DFT results

crystal	system	method	remark	Zn 1s binding energy shift in the initial-state approximation, relative to the Zn mean in the pristine film [eV]	Zn 1s BE shift (initial state only, same atom, defective minus pristine) [eV]
amorphous Ga-Zn oxide (Ga:Zn = 1:5)	Zn atom (with a share of the trapped electrons; neighbours O at 1.87 and 2.02 Å; nearest metal Zn at 2.44 Å; 3.09 Å from the defect) at interstitial H (charge -1; as a hydroxyl; nearest metals Zn at 2.4 Å, Zn at 2.5 Å, Zn at 2.5 Å, Zn at 2.8 Å and Zn at 3.1 Å)	r2SCAN meta-GGA	not checked against measurements; a learned potential made the glass; it may ionize in a larger cell; metals trap two of the electrons, and in HSE06 such forms are almost never as stable as charge +1; without the cell's charged background, about 0.2 eV higher per unit of positive charge; with the core hole its sign may differ	0.39	0.43